According to r²SCAN, a defect pair of oxygen-site nitrogen and hafnium-site strontium in o-hafnium oxide [Pca2₁] (charge -1, at a 3-fold site of O, C1 symmetry, atom: the defect's N, with 1 O, 3 Hf and 1 Sr as neighbours) has a single-atom (Einstein) wavenumber (stiffest axis, with all other atoms held) of 716 cm-1, a single-atom (Einstein) wavenumber (middle axis, with all other atoms held) of 608 cm-1 and a single-atom (Einstein) wavenumber (softest axis, with all other atoms held) of 350 cm-1.